Calculated properties

GeO5Sc2 (#36); DFT-r2SCAN (remark: without LO-TO splitting); highest optical phonon frequency at Γ: 899 cm⁻¹
Cl5Cs4Tl (#79), uniaxial strain ε = -2.4% along [100]; DFT-PBEsol (remark: without LO-TO splitting); highest optical phonon frequency at Γ: 133 cm⁻¹
Ca2F8Si (#12), keeping the Sr2SiF8 lattice; DFT-HSE06; computed smallest valence-to-conduction band gap at the same k-point: 8.841 eV
LaAgMg5 (P4/mmm); DFT-r2SCAN; density: 3.415 g cm⁻³; average distance from each atom to its closest neighbor: 2.989 Å; length of lattice vector a: 4.769 Å; c: 7.875 Å; average distance between Mg and its 11 nearest neighbours: 3.277 Å